DFT results

Compound & System & Theory & Remark & Result \\
\hline
wurtzite AlN with 16.7% B on the cation sublattice & (0001) film biaxially strained by -2%, one Al$_{40}$B$_{8}$N$_{48}$ SQS, P reversal in 48 f.u., lowest path found, path unconstrained & LDA & not checked against measurements & ferroelectric switching barrier 88.7 meV per formula unit \\
polar orthorhombic (Pca21) HfO2 with uncompensated vacancies on 3.12% of the O sites & (111) film at -2% biaxial strain, Hf32O62 cell, uniform polarization reversal with oxygen crossing the cation planes, through Pbcm & PBEsol & not checked against measurements & ferroelectric switching barrier 132.3 meV per formula unit; energy of the switched state relative to the initial state, with the dopant sites unchanged 0.0 meV per formula unit; c-axis spontaneous polarization, half the polarization change on switching 64.5 μC/cm² \\
Zn and V co-doped wurtzite AlN (16.7% and 8.33% of cation sites, respectively) & zero external stress, single Al$_{36}$Zn$_{8}$V$_{4}$N$_{48}$ SQS cell, concerted ferroelectric switching via layered hexagonal geometry & HSE06 on r2SCAN+rVV10 geometries & not checked against measurements; a structure has almost no gap, so the k-mesh may be too coarse & ferroelectric switching barrier 234.4 meV per formula unit \\
polar orthorhombic (Pca21) HfO2 with Si on 3.12% of the cation sites & stress-free, one quasi-random Hf31SiO64 cell, uniform polarization reversal with oxygen crossing the cation planes, through Pbcm & PBEsol & not checked against measurements & ferroelectric switching barrier 176.6 meV per formula unit; energy of the switched state relative to the initial state, with the dopant sites unchanged 0.1 meV per formula unit; c-axis spontaneous polarization, half the polarization change on switching 72.9 μC/cm² \\
polar orthorhombic HfO$_{2}$ (space group Pca2_1) with 6.25% of the cations replaced by Nb and 3.12% of the anions replaced by N & fully relaxed, one Hf$_{30}$Nb$_{2}$O$_{62}$N$_{2}$ SQS, lowest unconstrained polarization switching pathway found for 32 f.u. & r2SCAN+rVV10 & not checked against measurements & ferroelectric switching barrier 62.3 meV per formula unit \\
polar orthorhombic (Pca21) HfO2 with Zr on 50% of the cation sites, with the dopants filling adjacent cation planes in turn, normal to the polar phase's c axis & stress-free, Hf16Zr16O64 cell, uniform polarization reversal through the tetragonal structure & HSE06 on r2SCAN+rVV10 geometries & not checked against measurements & ferroelectric switching barrier 59.5 meV per formula unit \\
Hf$_{0.5}$Zr$_{0.5}$O$_{2}$ (polar orthorhombic, Pca2_1) co-doped with Al on 12.5% and Ce on 6.25% of cation sites, with charge-compensating vacancies on 3.12% of the O sublattice & fully relaxed, one Hf$_{13}$Zr$_{13}$Al$_{4}$Ce$_{2}$O$_{62}$ SQS, lowest unconstrained polarization switching pathway found for 32 f.u. & PBEsol & not checked against measurements & ferroelectric switching barrier 54.9 meV per formula unit \\
polar orthorhombic (Pca21) ZrO2 with Y on 6.25% of the cation sites, Ge on 3.12% of the cation sites and compensating vacancies on 1.56% of the O sites & stress-free, one quasi-random Zr29Y2GeO63 cell, lowest unconstrained path found for polarization reversal in 32 formula units & r2SCAN & not checked against measurements & ferroelectric switching barrier 24.9 meV per formula unit \\
ZrO$_{2}$ (Pca2₁) doped with Ge at 6.25% of the cation sublattice & +1% biaxially strained (111) film, disorder represented by a single Zr$_{30}$Ge$_{2}$O$_{64}$ SQS, concerted polarization flip along the tetragonal pathway & r2SCAN+rVV10 & not checked against measurements & ferroelectric switching barrier 20.2 meV per formula unit; energy of the switched state relative to the initial state, with the dopant sites unchanged 14.8 meV per formula unit; c-axis spontaneous polarization, half the polarization change on switching 40.5 μC/cm²; spontaneous polarisation normal to the film surface, P$_{s}$,⊥ 23.4 μC/cm² \\
vacancy-compensated, anion-doped Pca2₁ HfO$_{2}$ with N on 3.12% of anion sites and 1.56% of O sites empty & unstressed, Hf$_{32}$O$_{61}$N$_{2}$ simulation cell, uniform polarization switching through a tetragonal intermediate structure & r2SCAN & not checked against measurements & ferroelectric switching barrier 71.8 meV per formula unit; energy of the switched state relative to the initial state, with the dopant sites unchanged 13.9 meV per formula unit; c-axis spontaneous polarization, half the polarization change on switching 48.4 μC/cm² \\
wurtzite AlN with 33.3% Y on the cation sublattice & zero external stress, single Al$_{32}$Y$_{16}$N$_{48}$ SQS cell, concerted ferroelectric switching via layered hexagonal geometry & r2SCAN & not checked against measurements & ferroelectric switching barrier 214.2 meV per formula unit; energy of the switched state relative to the initial state, with the dopant sites unchanged 1.3 meV per formula unit \\
ZrO$_{2}$ (Pca2₁) doped with Ce at 6.25% of the cation sublattice & +1% biaxially strained (001) film, disorder represented by a single Zr$_{30}$Ce$_{2}$O$_{64}$ SQS, concerted polarization flip along the tetragonal pathway & HSE06 on r2SCAN+rVV10 geometries & not checked against measurements & ferroelectric switching barrier 33.8 meV per formula unit \\
HfO$_{2}$:Dy (Pca2₁, 12.5% cation-site substitution, 3.12% of O sites vacant for charge balance) & fully relaxed, one Hf$_{28}$Dy$_{4}$O$_{62}$ SQS, lowest unconstrained polarization switching pathway found for 32 f.u. & r2SCAN+rVV10 & not checked against measurements & ferroelectric switching barrier 37.7 meV per formula unit \\
cation-deficient wurtzite GaN with 4.17% of cation sites vacant to compensate Si on 12.5% of cation sites & zero external stress, single Ga$_{40}$Si$_{6}$N$_{48}$ SQS cell, concerted ferroelectric switching via layered hexagonal geometry & PBEsol & not checked against measurements & ferroelectric switching barrier 409.1 meV per formula unit; energy of the switched state relative to the initial state, with the dopant sites unchanged 8.3 meV per formula unit; c-axis spontaneous polarization, half the polarization change on switching 136.5 μC/cm² \\
Hf$_{0.5}$Zr$_{0.5}$O$_{2}$ (polar orthorhombic, Pca2_1) co-doped with La on 12.5% and Ti on 6.25% of cation sites, with charge-compensating vacancies on 3.12% of the O sublattice & zero external stress, one special quasi-random Hf$_{13}$Zr$_{13}$La$_{4}$Ti$_{2}$O$_{62}$ cell, domain-wall-free switching with interchange of the spacer and polar layers & HSE06 on r2SCAN+rVV10 geometries & not checked against measurements; includes an atom's hop to another site & ferroelectric switching barrier 44.5 meV per formula unit \\
Sc-doped wurtzite GaN with Sc on 33.3% of cation sites, filling adjacent (0001) planes one after another & lowest unconstrained ferroelectric switching pathway identified for 48 f.u., Ga$_{32}$Sc$_{16}$N$_{48}$ supercell, zero external stress & r2SCAN & not checked against measurements & ferroelectric switching barrier 73.7 meV per formula unit \\